First-principles data

HSE06 predicts that PbSn2Fe3 in P-6m2 has a computed energy gap of 0.00 eV. PBEsol predicts that InGa5Sb3As3 in P3m1 has a computed energy gap of 0.00 eV. HSE12+SOC predicts that WInLu5O12 in P1 has a computed energy gap of 4.72 eV. rev-vdW-DF2 gives CdI2-type hafnium(IV) selenide (-0.75% biaxial strain in the (0001) plane) (remark: doubtful: two programs disagree under rev-vdW-DF2) a computed energy gap of 0.33 eV. In the lab, unstrained HfSe2 (CdI2 type, P-3m1) shows a band gap of 1.13 eV (indirect, optical absorption). B1WC predicts that InGa4NAs4 in R3m has a computed energy gap of 0.00 eV. PBEsol gives GaGe5 in P-6m2 a computed energy gap of 0.00 eV. r2SCAN+SOC gives HfMo3Ga2C2 in P3m1 a computed energy gap of 0.00 eV. HSEsol predicts that In4N2PAs in I-4 (+3% biaxial strain in the (001) plane) has a computed energy gap of 0.22 eV. HSE06 gives InNiPdAl in F-43m a computed energy gap of 0.00 eV. HSE06 predicts that Sr2Ca2Ru4SiGe3 in I4mm has a computed energy gap of 0.00 eV. HISS predicts that MoTi2C in C2/m has a computed energy gap of 0.00 eV. optB86b-vdW predicts that HfTaS2Se2 in P2/m has a computed energy gap of 0.00 eV. HSE06+D3 predicts that PtHf2S6 in P-3m1 (-2% uniaxial strain along [11-20]) has a computed energy gap of 1.46 eV. rSCAN predicts that cesium bisulfide (CsHS) in P2_1/m (+1% biaxial strain in the (010) plane, other dimensions held) has a computed energy gap of 3.48 eV. HSE06 predicts that Sn2Rh in I4/mcm (+2% biaxial strain in the (001) plane, other dimensions held) has a computed energy gap of 0.00 eV. In the lab, unstrained Sn2Rh (C16, I4/mcm) shows a band gap of 0 eV (a metal, no gap). r2SCAN gives SnSr2Se3 in P-3m1 a computed energy gap of 1.67 eV.